{"formula": "a-GaZnO (Ga:Zn = 2:1)", "case": "O atom (bonded to 2 Ga and 1 Zn; 2.60 Å from the defect) at interstitial H (charge -1; as H on metal; nearest metals Ga at 1.6 Å, Zn at 2.1 Å, Zn at 2.8 Å, Ga at 2.9 Å and Zn at 3.5 Å)", "xc": "LAK on r2SCAN geometries", "remark": "such values missed their lab check; a learned potential made the glass; usually not the lowest form at this charge; includes a lasting rearrangement of the glass", "C_Q(¹⁷O) [MHz]": 4.05}
{"formula": "the reaction Mo(CH2CHCH2)(CO)2* → Mo(CO)2* + CH2CHCH2* on Mo(111)", "xc": "harmonic transition-state theory on r2SCAN+rVV10//rev-vdW-DF2", "remark": "the same calculation in rev-vdW-DF2 missed its lab check on barriers; the barrier may be far too high, as the path may not begin at the reactant's lowest pose", "log10(k1/s⁻¹), forward step, T = 200 °C": 6.8, "log10(k1/s⁻¹), forward step, T = 300 °C": 8.1, "log10(k1/s⁻¹), forward step, T = 400 °C": 9.0, "log10 of the site-normalized backward rate constant in s⁻¹ at unit coverages, 300 °C": 10.9}
{"formula": "NHN* dissociation to NH* + N* at the (100) surface of rhodium", "xc": "RPBE//rev-vdW-DF2", "remark": "not checked against measurements", "reaction energy for separately adsorbed reactants and products [eV]": -0.84}
{"formula": "w-AlN", "case": "gallium-on-aluminum substitution paired with the nitrogen self-interstitial, charge +2, spin 1/2, about C1 symmetry, nucleus: Al with 4 N at 1.83 to 1.95 Å, 2.79 Å from the atom with the most spin", "xc": "r2SCAN on HSE06 geometries", "e²qQ/h of ²⁷Al [MHz]": 17.2, "atomic spin population (Voronoi partitioning) [electrons]": 0.034}
{"formula": "surface step Ru(acac)2(CO)2* → Ru(CH3C(O)CHC(CH2)O)(acac)(CO)2* + H* on a slab of Ru(0001) carrying 15.7 preadsorbed Zn atoms per nm²", "case": "1.59 nm² cell, acac: acetylacetonate", "xc": "harmonic transition-state theory on optB88-vdW//rev-vdW-DF2", "remark": "the same calculation in rev-vdW-DF2 missed its lab check on clean surfaces' barriers; may be too fast, as any rise to the separated fragments isn't counted", "log10(k1/s⁻¹), forward step, T = 200 °C": -2.8, "log10(k1/s⁻¹), forward step, T = 300 °C": -0.2, "log10(k1/s⁻¹), forward step, T = 400 °C": 1.6, "log10 of the fraction of gas-phase collisions with the surface that lead to reaction at 300 °C": -13.2}
{"formula": "HfO2", "sg": "Pca2_1", "case": "scandium-on-hafnium substitution paired with a zirconium-on-hafnium substitution, charge 0, spin 1/2, about C1 symmetry, nucleus: Hf with 7 O at 2.03 to 2.24 Å, 2.24 Å from the atom with the most spin", "xc": "DD-PBE0 on HSE06 geometries", "remark": "the electron may be partly the host's own", "atomic spin population (Voronoi partitioning) [electrons]": -0.010}
{"formula": "RuTi", "sg": "Pm-3m", "case": "silicon-on-titanium substitution, rich limits from the elemental reference phases or the onset of spontaneous vacancy formation, neglecting secondary compound phases", "xc": "PBEsol on r2SCAN geometries", "remark": "not checked against measurements", "defect formation energy of dissolved Si, Ru-rich chemical potentials, bulk Si reference [eV]": -1.91, "defect formation energy of dissolved Si, Ti-rich chemical potentials, bulk Si reference [eV]": -0.40}
{"formula": "pristine C54 TiSi2(001)", "case": "surface Ti atom (bonded to H and 8 Si, and to C and Zn of the adsorbate; 0.1 Å above the adsorbate-free surface's top heavy atom; one of 2 alike) beside intact adsorbed ZnMe2, surface coverage 0.64 nm⁻²", "xc": "r2SCAN+rVV10", "remark": "the thin slab distorts; the surface is metastable, as it has a lower form", "internuclear distance of the titanium-hydrogen bond [Å]": 2.14, "Ti-Si bond length (min) [Å]": 2.57, "longest Ti–Si bond length [Å]": 3.04, "d(Ti–C_ads) [Å]": 2.55, "d(Ti–Zn_ads) [Å]": 2.77}
{"formula": "O_i point defect near the interface of a-HfO2 on a-SiO2", "case": "5.3 Å from interface 1 in a-HfO2, bonded to 2 O for q = +2 and to 3 Hf for q = -2, EF at the VBM of a-HfO2, relative to O2 molecules", "xc": "HISS", "remark": "one site in one model; not checked against measurements", "formation energy of the +2 charge state [eV]": -2.31, "formation energy of the +1 charge state [eV]": -0.35, "formation energy of the -1 charge state [eV]": 4.00}
{"formula": "amorphous oxide with a metal composition of In:Ga:Zn = 3:1:2", "case": "O atom (neighbours Zn at 1.93 Å (which has 5 O), In at 2.12 Å (5 O), In at 2.14 Å (6 O), In at 2.36 Å (6 O)), quenched, defect-free, sample ID 7, 1 eV broadening applied, energy calibrant: measured ZnO peak", "xc": "r2SCAN with a full core hole", "remark": "such values missed their lab check; a learned potential made the glass", "oxygen K-edge XAS onset (0.25 Mb cross-section threshold) [eV]": 531.70, "spectral centroid Ec of the oxygen K-edge absorption in the range 528 to 548 eV [eV]": 538.59, "X-ray absorption peak energy Ep (O K edge, 1st of 3 peaks) [eV]": 533.0, "O K-edge photoabsorption peak location (no. 2 of 3) [eV]": 535.0, "O K-edge XANES peak position (peak 3 of 3) [eV]": 539.4}
{"formula": "ZnO (P63mc) with V on 6.25% of the Zn sites (2.6×10²¹ cm⁻³)", "case": "periodic array of neutral dopants, at the undoped r2SCAN lattice, no spin-orbit coupling", "xc": "LAK on r2SCAN geometries", "remark": "not checked against measurements", "calculated V d in-gap level position (majority spin, mean) relative to the valence band maximum [eV]": 1.26, "calculated majority-spin in-gap V d level, bottom relative to E_VBM [eV]": 1.20, "calculated majority-spin V d gap-level top, E − E_VBM [eV]": 1.35, "filling of the majority-spin vanadium d level in the gap [%]": 100, "V character of the majority spin in-gap V d level [%]": 80}
{"formula": "TiO2", "sg": "I41/amd", "case": "anatase structure, in tension along [100], other stresses relaxed", "xc": "DFT (r2SCAN)", "E_strain at tensile strain ε = 1% [meV per atom]": 0.9, "E_strain at tensile strain ε = 2.5% [meV per atom]": 5.3}